DFT-r2SCAN predicts that palladium nitride (Pd16N) (space group Im-3m, no. 229) has a crystal density of 11.50 g/cc, an atomisation energy per atom of 4.06 eV per atom and an electronic density of states at the Fermi level N(E_F) of 1.234 per eV per atom.
DFT-r2SCAN predicts that Pd5InP (space group P4/mmm) has a modulus of rigidity of 60 GPa and a Young's modulus of 160 GPa.
DFT-HSE06 gives lanthanum indium sulfide (LaIn3S6) (space group P21/m, no. 11) a computed direct gap E_g^dir of 2.05 eV.
DFT-r2SCAN predicts that magnesium iron vanadium oxide (Mg3Fe4V6O24) (space group P-1, no. 2) has a net magnetic moment μ of 0.00 μB/atom.
r2SCAN+rVV10 gives Sr3In2P4 (space group Pnnm) a bulk modulus B_0 of 49 GPa.
DFT-r2SCAN gives the (001) surface of La4Al3O10 (space group I4/mmm) an E_ad (intact CH4, r2SCAN) of -0.08 eV.
DFT-r2SCAN gives Sr4BiV6MoO22 (space group P1, no. 1) a bulk modulus B_0 of 77 GPa.
DFT-r2SCAN gives a (101) slab of Ba3Ag4Sn4 intermetallic (space group Immm, no. 71) a WF of 2.51 eV.
HSEsol predicts that Pb11HgSn4Te16 (space group Cm) has a net magnetic moment μ of 0.00 μB/atom.
r2SCAN+rVV10 predicts that a (22-1) slab of silver indium telluride (Ag2InTe3) (space group Cc, no. 9) has a surface energy σ of 0.41 J m-2.
DFT-r2SCAN predicts that Bi8In4Nb3ReO28 (space group P1, no. 1) (remark: the magnetic order is undecided) has a net magnetic moment μ of 0.05 μB/atom.
DFT-r2SCAN predicts that BaY2S4 (space group Pnma) has an E_form of -2.49 eV per atom.